Computed values

Formula, Space group, Method, Result
BaHg4, "I4/mmm, tetragonal", r²SCAN, mean Bader charge (Ba) 1.35 e; mean Bader charge (Hg) -0.34 e
La11Ni4Si6, "C2/m, monoclinic", r²SCAN, mean Bader charge (La) 1.23 e; mean Bader charge (Ni) -0.90 e; mean Bader charge (Si) -1.67 e
Co3S4, "C2/m, monoclinic", r²SCAN, mean Bader charge (Co) 0.64 e; mean Bader charge (S) -0.48 e
HfZrCo2, "Fm-3m, cubic", r²SCAN, mean Bader charge (Hf) 1.33 e; mean Bader charge (Zr) 1.39 e; mean Bader charge (Co) -1.36 e